DFT results

Task: estimate the r²SCAN result for ZrSi2-type hafnium disilicide (r2SCAN structure, axes c < a < b).
Answer: ⟨vF⟩ 7.15 ×10⁵ m/s

Task: estimate the G0W0@r2SCAN + r2SCAN+rVV10 relaxation energies result for W-site Au in 2H-tungsten disulfide (remark: spin-orbit coupling matters here, and is left out; less sure for a partly filled d or f shell; a charge may not be stable; a lower state may be missing; not converged with the cell's size; not checked against measurements).
Answer: (1−/2−) thermodynamic transition level above the valence band edge 1.42 eV

Q: What does ωB97M-V//ωB97X-D3(BJ) give for removal of a neutral SiH₃ fragment from Te(SiH₃)Cl⁺ in vacuum to leave TeCl⁺ (remark: not checked against measurements)?
A: The dissociation energy (T = 0 K) is 2.97 eV.

Q: What does DFT-LDA give for wurtzite-structure GaN containing 4.17 at.% lithium and 8.33 at.% zirconium relative to total cations (stress-free, one quasi-random Ga42Zr4Li2N48 cell) (remark: the same calculation in r2SCAN+rVV10 missed its lab check)?
A: The ε∞,⊥ is 5.97 and the high-frequency dielectric constant parallel to the c axis is 6.17.

Task: estimate the transition-state theory on rev-vdW-DF2//r2SCAN+rVV10 result for the reaction CH3O3S* + H2 → MeSO3H + H* at a full inhibitor layer of methanesulfonic acid (bound by MeSO3H → CH3SO3* + ½ H2; 5.7 per nm²) on bare Ru(0001) (1.57 nm² cell, gas at 10 Pa) (remark: r2SCAN+rVV10 missed its lab check on layers' densities and losses; a higher saddle may lie on the way; the reference surface relaxed to a lower form).
Answer: Arrhenius activation energy of the surface reaction starting from the adsorbed state at 250 °C 1.35 eV, log10 k_fwd (k_fwd in s⁻¹, adsorbed reactant) at 250 °C -0.1, log10 of the reverse rate constant in s⁻¹ at 250 °C 12.7 and decadic logarithm of the reaction probability per incident molecule at 250 °C -12.7

Task: estimate the r²SCAN result for monoclinic HfO₂ (P21/c) alloyed with Zr at 25% of the metal sites (stress-free, one quasi-random Hf24Zr8O64 cell) (remark: not checked against measurements).
Answer: relative energy (polar Pca2_1 phase = 0) -58.7 meV per formula unit

Task: estimate the r2SCAN+rVV10 result for one iron atom on an unsupported 1T-ZrS₂ monolayer with two sulfur vacancies, one on each side, at the closest possible distance (where it lands) (remark: this method missed its lab check).
Answer: distance from the sheet's mid-plane 1.33 angstrom

Task: estimate the rev-vdW-DF2//r2SCAN+rVV10 result for the reaction C6H12BO3* + H* → C6H13BO3 at a full inhibitor layer of pinacolborane (bound by HBpin + H* → BC6H12O2* + H2; 2.8 per nm²) on amorphous SiO₂ with 4.1 OH/nm² (1.45 nm² cell) (remark: r2SCAN+rVV10 missed its lab check on layers' densities and losses; one patch of a glass that a learned potential made; the reference surface relaxed to a lower form; the slab has a lower form).
Answer: activation barrier 1.62 eV, reaction energy to the adsorbed products 1.28 eV, energy of reaction to the separated products 1.91 eV and gaseous product desorption energy 0.63 eV

Task: estimate the transition-state theory on optB88-vdW//r2SCAN+rVV10 result for the reaction O-H* + MoO2Cl2 → O-MoO2Cl* + HCl at a full inhibitor layer of butyltrihydroxysilane (bound by Si(nBu)(OH)3 + OH* → SiC4H11O3* + H2O; 3.6 per nm²), less one molecule per cell, on amorphous Al₂O₃ with 7.2 OH/nm² (1.11 nm² cell, gas at 10 Pa) (remark: not checked against measurements; one patch of a glass that a learned potential made; the separated products may be too high; the slab has a lower form; with estimated vibrations).
Answer: Arrhenius activation energy for product desorption into the gas phase at 400 °C 0.38 eV and lg(k_des/s⁻¹) for gaseous product desorption, T = 400 °C 12.2

Task: estimate the rev-vdW-DF2 result for B in place of one Ni atom 0.2 Å below the Al/Ni-terminated NiAl(110) surface (remark: this method missed its lab check on pure metals).
Answer: substitutional formation energy E_f (μ_B from gaseous BH₃ minus 3/2 H₂, μ_Ni from ferromagnetic solid Ni) 1.11 eV and energy change on moving the impurity to this site from an equivalent site 4.2 Å below the surface -0.59 eV

Task: estimate the r2SCAN with semicore states result for an O atom (bonded to 2 In and 1 Ga at 1.86 to 2.13 Å) in InGaZnO₄ quenched into the amorphous state at 270 K ps⁻¹ (defect-free, quenched sample 3) (remark: such values missed their lab check; a learned potential made the glass).
Answer: NQCC C_Q for ¹⁷O 4.64 MHz

Q: What does HSE06-D3//r2SCAN+rVV10 give for SF₆ adsorbate on Si(111) with a complete Si–H termination layer (coverage 0.87 per nm², intact) (remark: not checked against measurements)?
A: The adsorption energy, negative when adsorption is favourable is -0.18 eV.

Q: What does PBE0-D3(BJ)//ωB97X-D3(BJ) give for the reactant complex of the gas-phase oxidative addition CuCl + NH3 → CuH(NH2)Cl (singlet) (remark: not checked against measurements)?
A: The H_rel (298 K, separated reactants as zero) is -165.0 kJ mol⁻¹.

Task: estimate the RPBE result for the (501)[010] symmetric tilt grain boundary in θ-CuAl2 (remark: not checked against measurements).
Answer: γGB 0.391 J/m2

Task: estimate the optB88-vdW//r2SCAN+rVV10 result for the reaction Al(iBu)3 → C12H26Al* + H* (by C-H scission; Al(iBu)3 = triisobutylaluminium) on pristine Mo(110) (1.54 nm² cell) (remark: r2SCAN+rVV10 missed its lab check on barriers; a lower path may exist).
Answer: ETS − EIS, with the adsorbed state as initial state (IS) 0.51 eV and TS energy relative to separated reactants -2.06 eV

Task: estimate the r2SCAN+rVV10 result for the reaction Si-OH + NH3 → Si-NH2 + H2O of one molecule with one Si-OH bond in amorphous SiO₂ with one OH group per six Si atoms (Si₃₆O₇₅H₆ model) (at one 1.61 Å bond picked for a low transition state, with the attacked Si bonded to 4 O, and the leaving O to 1 H and 1 Si at an angle of 125° to the bond) (remark: the glass is a bond-switching model).
Answer: ΔZPE of reaction (free gas + empty glass → reacted glass + gas-phase by-product) -0.04 eV

Q: What does G0W0@r2SCAN + r2SCAN relaxation energies give for Mo on Ta's site in ferroelectric LiTaO3 (R3c) (remark: less sure for a partly filled d or f shell; a charge may not be stable; the host's gap is unsure; not converged with the cell's size; not checked against measurements)?
A: The (1+/0) thermodynamic transition level above the valence band edge is 3.58 eV.

Q: What does transition-state theory on rev-vdW-DF2//r2SCAN+rVV10 give for the reaction O-H* + Ru(EtCp)(NC4H4) → O-Ru(EtCp)* + pyrrole (Ru(EtCp)(NC4H4) = (ethylcyclopentadienyl)(pyrrolyl)ruthenium) on (0001) surface of β-Si₃N₄ with 6.0 OH and 6.0 NH groups per square nanometre (1.50 nm² cell, gas at 10 Pa) (remark: this method missed its lab check on sticking probabilities; the slab has a lower form)?
A: The base-10 logarithm of the per-site net rate in s⁻¹ at 150 °C, assuming no competing reactions is -6.8, the base-10 logarithm of the per-site net rate in s⁻¹ at 250 °C, assuming no competing reactions is -4.8, the base-10 logarithm of the per-site net rate in s⁻¹ at 350 °C, assuming no competing reactions is -3.5 and the base-10 logarithm of the per-site net rate in s⁻¹ at 450 °C, assuming no competing reactions is -2.9.

Task: estimate the HSE06 on r2SCAN+rVV10 geometries result for a freestanding (001)-oriented ZrO₂ thin film 4 cation layers thick, cut from the ferroelectric orthorhombic Pca2_1 phase (polar axis c, 1×2 cell, with 1 × (O²⁻ added on the positive face and O²⁻ taken off on the negative face) per 53 Å² cell) (remark: not checked against measurements; it may have no barrier to the lower form; rough, as the bare film leaves this phase; only metastable).
Answer: reaction energy per pair of charges placed on the surfaces, relative to the clean slab (negative if favourable) 2.954 eV

Q: What does LAK on r2SCAN geometries give for an H atom (of a hydroxyl; nearest O at 1.011 and 1.59 Å; its O has Zn at 1.97 Å (which has 5 O), In at 2.10 Å (6 O)) at interstitial H (charge +1; as a hydroxyl; nearest metals Zn at 2.3 Å, In at 2.5 Å, Zn at 2.7 Å, Zn at 2.7 Å and Zn at 2.8 Å) in amorphous ternary oxide containing indium and zinc in a mole ratio of 1 to 3 (remark: such values missed their lab check, which had only other elements; a learned potential made the glass; includes a lasting rearrangement of the glass)?
A: The nuclear quadrupole coupling constant C_Q of ²H is 0.164 MHz and the EFG asymmetry parameter η is 0.07.

Task: estimate the r2SCAN on HSE06 geometries result for a B vacancy in h-boron nitride (P6₃/mmc) (at the measured lattice, charge -2, spin 1/2, about Cs symmetry, nucleus: B with 3 N at 1.40 to 1.49 Å, 1.4 Å from the atom with the most spin, mean of 2 alike).
Answer: ¹¹B quadrupolar coupling constant CQ 3.48 MHz and integrated spin magnetization in the atom's Voronoi volume 0.009 electrons

Task: estimate the r2SCAN+rVV10 result for H-covered Al(100) at a coverage of 18.9 H atoms/nm², starting from the clean surface (1.27 nm² cell).
Answer: Bader charge state (average net charge) of newly added H attached to 2 Al -0.85 e and average H–Al bond length of added H bonded to 2 Al 1.737 angstrom

Q: What does CCSD(T)//ωB97X-D3(BJ) give for the dissociative attachment process e + RuOCl → Cl + RuO⁻ in the gas phase (remark: not checked against measurements; some of this molecule's thresholds have a large triples correction; a ground state's spin is unsure)?
A: The thermochemical onset at 0 K is 2.16 eV.

Task: estimate the r²SCAN result for a Ga atom (bonded to 5 O; 3.71 Å from the defect) at an O vacancy holding one H (charge -1; as H on metal; the missing O was bonded to 1 In and 2 Ga; nearest metals Ga at 1.9 Å, Ga at 2.0 Å, In at 2.2 Å, In at 3.1 Å and Ga at 3.2 Å) in amorphous ternary oxide containing indium and gallium in a mole ratio of 1 to 1 (remark: such values missed their lab check; a learned potential made the glass; it may ionize in a larger cell; metals trap two of the electrons, and in HSE06 such forms are almost never as stable as charge +1).
Answer: ⁷¹Ga QCC (C_Q) 17.4 MHz and EFG asymmetry parameter η 0.12

Task: estimate the r2SCAN+rVV10 result for t-Hf₀.₅Zr₀.₅O₂ (P42/nmc) (clamped to the polar phase's (101) plane at -3% biaxial strain, in its own lowest orientation, one quasi-random Hf16Zr16O64 cell).
Answer: average transverse effective charge Z*T of Hf 5.30 e, average transverse effective charge Z*T of Zr 5.39 e and average transverse effective charge Z*T of O -2.67 e

Task: estimate the r2SCAN+rVV10 result for single Mn atom on freestanding 1H-MoTe₂ monolayer with an Te divacancy formed by removing the top and bottom Te atoms of one column (remark: this method missed its lab check).
Answer: Eb at the lowest-energy site, relative to the free atom (positive = bound) 2.92 eV, relative energy of the permeation transition state (reference: isolated atom) -1.91 eV, energy relative to bulk Mn at its deepest site 0.53 eV, energy relative to bulk Mn at the transition state for passing through 1.54 eV, energy of the lowest-energy site referenced to the adatom on the pristine sheet -2.07 eV and saddle-point energy for permeation through the sheet, relative to an adatom on the pristine sheet -1.06 eV

Task: estimate the ωB97X-D3(BJ) result for gaseous HMe-amd (name: N,N'-dimethylacetamidine).
Answer: shortest C–H bond length 1.099 angstrom, longest C–H bond distance 1.107 angstrom, shortest C–N bond length 1.277 angstrom, longest C–N bond distance 1.451 angstrom, distance between bonded carbon atoms 1.513 angstrom and bond distance d(N–H) 1.004 angstrom

Task: estimate the r²SCAN result for Hf₀.₅Zr₀.₅O₂:Sb (Pca2₁, 12.5% cation-site substitution, 3.12% of O sites vacant for charge balance) (stress-free, one quasi-random Hf14Zr14Sb4O62 cell, uniform polarization reversal with the polar and spacer layers swapping roles) (remark: not checked against measurements).
Answer: switching barrier Eb 45.4 meV per formula unit, energy of the switched state relative to the initial state, with the dopant sites unchanged 35.8 meV per formula unit and spontaneous polarization Ps (half the switched charge along c) 36.6 μC/cm2

Task: estimate the optB88-vdW//rev-vdW-DF2 result for the reaction Al(N(CH3)2)2(Cp)* → Al(N(CH3)2)2* + (Cp)* on Al-terminated γ-TiAl(110) (remark: this method puts whole depositions too far uphill).
Answer: reaction energy relative to isolated adsorbed species, without coadsorbate interactions -0.24 eV

Q: What does r²SCAN give for an N dangling bond (backed by three Al) with O in place of the N near the interface of Al2O3 on Al0.25Ga0.75N(0001) (1.3 Å into the Al0.25Ga0.75N from interface 2, the N face, (000-1), of Al0.25Ga0.75N against Al2O3) (remark: one site in one model; the same calculation in HSE06 missed its lab check)?
A: The E(+1/0) − EV, with EV of Al₀.₂₅Ga₀.₇₅N is 0.17 eV.

Task: estimate the B2GP-PLYP-D3(BJ)//ωB97X-D3(BJ) result for gaseous NiO(OH)⁺ (quintet, cation of: hydroxooxonickel) (remark: the triplet is spin-contaminated, so the true gap may differ much; a ground state's spin is unsure).
Answer: triplet–quintet electronic energy gap, E(triplet) − E(quintet) 0.65 eV

Q: What does r2SCAN+rVV10 give for the reaction Si-O + HF → Si-F + H-O of one molecule with one Si-O bond in amorphous Si₂₈B₆P₄O₇₅ (BPSG, 3 B : 2 P : 14 Si) (at one 1.63 Å bond picked for a low transition state, with the attacked Si bonded to 4 O, and the leaving O to 2 Si at an angle of 126° to the bond) (remark: the glass is a bond-switching model)?
A: The zero-point vibrational energy correction for the pre-reactive complex with respect to the separated molecule and glass is 0.07 eV and the zero-point contribution to the energy of reaction (referenced to the isolated molecule and pristine glass) is 0.10 eV.